DFT results

Task: estimate the OFR2 result for NbCrN in P4/nmm.
Answer: enthalpy of formation -0.92 eV/atom

Task: estimate the HSE06 result for SrCu2O4 in I41/a (remark: doubtful: it includes the strain energy of another functional's geometry).
Answer: enthalpy of formation -1.21 eV/atom

Task: estimate the vdW-DF3-opt2 result for ScPt2Cu in I4/mmm.
Answer: enthalpy of formation -0.88 eV/atom

Q: What does HSE06 give for Gd2La2O3N in Pm?
A: The enthalpy of formation is -2.56 eV/atom.